DFT results

crystal, space group, case, functional, remark, result
tetragonal MnMgGe, No. 129, "(100) slab, slab thickness = 3.8 Å", GGA-PBEsol, -, mean NN distance 2.499 angstrom; geometric slab thickness excluding atomic radii 2.215 angstrom; shortest interatomic contact 2.398 angstrom
trigonal HgGeSe, No. 156, "(11-20) slab, slab thickness = 5.9 Å", GGA-PBEsol, -, mean NN distance 2.656 angstrom; geometric slab thickness excluding atomic radii 4.753 angstrom; shortest interatomic contact 2.492 angstrom
hexagonal Au2Sb, No. 194, "(11-20) slab, slab thickness = 8.3 Å", r²SCAN, -, mean NN distance 2.717 angstrom; geometric slab thickness excluding atomic radii 6.261 angstrom; shortest interatomic contact 2.681 angstrom
orthorhombic IrPTe, No. 61, "(001) slab, slab thickness = 18.3 Å", HSE, -, mean NN distance 2.399 angstrom; geometric slab thickness excluding atomic radii 16.73 angstrom; shortest interatomic contact 2.277 angstrom
CsGaBr4, Pnma, "(100) surface, 6.1 Å film", r²SCAN, -, mean NN distance 2.566 angstrom; geometric slab thickness excluding atomic radii 5.135 angstrom; shortest interatomic contact 2.325 angstrom
Ti2GeO6, P42/mnm, "(001) surface, 4.4 Å film", HSE, -, mean NN distance 1.854 angstrom; geometric slab thickness excluding atomic radii 2.776 angstrom; shortest interatomic contact 1.843 angstrom
monoclinic Pt4Ca3Si2, No. 12, "(010) slab, slab thickness = 6.4 Å", r²SCAN, -, mean NN distance 2.515 angstrom; geometric slab thickness excluding atomic radii 4.380 angstrom; shortest interatomic contact 2.284 angstrom
monoclinic Al3Ga2AsSb4, No. 8, "(010) slab, slab thickness = 6.4 Å", HSE, -, mean NN distance 2.575 angstrom; geometric slab thickness excluding atomic radii 4.905 angstrom; shortest interatomic contact 2.428 angstrom
Ba2Au6ZnGa, R-3m, "(10-10) surface, 7.9 Å film", r²SCAN, -, mean NN distance 2.709 angstrom; geometric slab thickness excluding atomic radii 6.947 angstrom; shortest interatomic contact 2.527 angstrom
Fe4PtPd2Ni3, P4mm, "(110) surface, 5.5 Å film", r²SCAN, -, mean NN distance 2.468 angstrom; geometric slab thickness excluding atomic radii 3.983 angstrom; shortest interatomic contact 2.326 angstrom
monoclinic Ni3Fe2Mn, No. 12, "(110) slab, slab thickness = 9.3 Å", r²SCAN, -, mean NN distance 2.391 angstrom; geometric slab thickness excluding atomic radii 8.825 angstrom; shortest interatomic contact 2.283 angstrom
Sr2LuBiO6, P21/c, "(010) surface, 5.9 Å film", HSE, -, mean NN distance 2.103 angstrom; geometric slab thickness excluding atomic radii 5.024 angstrom; shortest interatomic contact 1.994 angstrom
orthorhombic TaZrHf2Si2, No. 42, "(110) slab, slab thickness = 8.9 Å", r²SCAN, -, mean NN distance 2.669 angstrom; geometric slab thickness excluding atomic radii 7.715 angstrom; shortest interatomic contact 2.535 angstrom
orthorhombic MoW2Ta, No. 44, "(010) slab, slab thickness = 4.5 Å", r²SCAN, -, mean NN distance 2.641 angstrom; geometric slab thickness excluding atomic radii 2.413 angstrom; shortest interatomic contact 2.584 angstrom
rhombohedral MnK2GeF6, No. 148, "(10-10) slab, slab thickness = 5.2 Å", GGA-PBEsol, -, mean NN distance 2.101 angstrom; geometric slab thickness excluding atomic radii 4.978 angstrom; shortest interatomic contact 1.904 angstrom
hexagonal Al2Fe3Ge, No. 194, "(10-10) slab, slab thickness = 8.4 Å", r²SCAN, -, mean NN distance 2.456 angstrom; geometric slab thickness excluding atomic radii 7.162 angstrom; shortest interatomic contact 2.248 angstrom
tetragonal WVGeSi3, No. 99, "(110) slab, slab thickness = 6.8 Å", r²SCAN, -, mean NN distance 2.496 angstrom; geometric slab thickness excluding atomic radii 4.998 angstrom; shortest interatomic contact 2.402 angstrom
monoclinic MgLiCl2Br, No. 11, "(010) slab, slab thickness = 9.4 Å", HSE, -, mean NN distance 2.407 angstrom; geometric slab thickness excluding atomic radii 8.510 angstrom; shortest interatomic contact 2.303 angstrom
monoclinic Rh2CrTe4, No. 12, "(001) slab, slab thickness = 17.8 Å", GGA-PBEsol, -, mean NN distance 2.609 angstrom; geometric slab thickness excluding atomic radii 16.88 angstrom; shortest interatomic contact 2.549 angstrom
Hg3Zn2Te5, Imm2, "(100) surface, 8.9 Å film", HSE, -, mean NN distance 2.675 angstrom; geometric slab thickness excluding atomic radii 7.295 angstrom; shortest interatomic contact 2.600 angstrom
orthorhombic Al4RuMo, No. 65, "(100) slab, slab thickness = 4.5 Å", r²SCAN, -, mean NN distance 2.592 angstrom; geometric slab thickness excluding atomic radii 2.631 angstrom; shortest interatomic contact 2.564 angstrom
tetragonal BiHfMg, No. 129, "(100) slab, slab thickness = 8.7 Å", r²SCAN, -, mean NN distance 3.001 angstrom; geometric slab thickness excluding atomic radii 7.065 angstrom; shortest interatomic contact 2.950 angstrom
orthorhombic Cd5STe4, No. 44, "(100) slab, slab thickness = 4.5 Å", HSE, -, mean NN distance 2.647 angstrom; geometric slab thickness excluding atomic radii 3.224 angstrom; shortest interatomic contact 2.461 angstrom
monoclinic BiMnCuSe3, No. 11, "(010) slab, slab thickness = 5.9 Å", r²SCAN, not the ground state, mean NN distance 2.469 angstrom; geometric slab thickness excluding atomic radii 4.899 angstrom; shortest interatomic contact 2.339 angstrom
pyrite-type RhO2, -, "(110) slab, slab thickness = 6.8 Å", r²SCAN, -, mean NN distance 1.913 angstrom; geometric slab thickness excluding atomic radii 6.502 angstrom; shortest interatomic contact 1.876 angstrom
tetragonal FeRu3Sc4, No. 139, "(100) slab, slab thickness = 4.5 Å", r²SCAN, -, mean NN distance 2.564 angstrom; geometric slab thickness excluding atomic radii 2.497 angstrom; shortest interatomic contact 2.508 angstrom
monoclinic AlCu3Pt4, No. 12, "(100) slab, slab thickness = 3.9 Å", r²SCAN, -, mean NN distance 2.539 angstrom; geometric slab thickness excluding atomic radii 2.533 angstrom; shortest interatomic contact 2.498 angstrom
monoclinic Nb2YO6, No. 12, "(010) slab, slab thickness = 3.8 Å", r²SCAN, -, mean NN distance 1.904 angstrom; geometric slab thickness excluding atomic radii 2.672 angstrom; shortest interatomic contact 1.836 angstrom
monoclinic Sn3GeSSe7, No. 8, "2D sheet, 2-layer stack", HSE06+D3, -, mean NN distance 2.600 angstrom; separation of the outermost nuclei along the surface normal 9.581 angstrom; average layer spacing d_avg 6.333 angstrom
triclinic WLiNa3O5, No. 2, "(100) slab, slab thickness = 10.4 Å", HSE, -, mean NN distance 1.984 angstrom; geometric slab thickness excluding atomic radii 10.39 angstrom; shortest interatomic contact 1.801 angstrom
Bi4Sc5Se, -, "(001) surface slab, ~15 Å thick, indexed on the ordered crystal's axes, outermost Bi replaced by Sb", GGA-PBEsol, -, mean NN distance 2.831 angstrom; separation of the outermost nuclei along the surface normal 11.64 angstrom; distance from a substituted site to the nearest host atom in the film 2.927 angstrom
Fe2LaSi, -, "(11-20) surface slab, ~8 Å thick, indexed on the ordered crystal's axes, outermost Fe replaced by Ni", GGA-PBEsol, -, mean NN distance 2.415 angstrom; separation of the outermost nuclei along the surface normal 6.176 angstrom; distance from a substituted site to the nearest host atom in the film 2.274 angstrom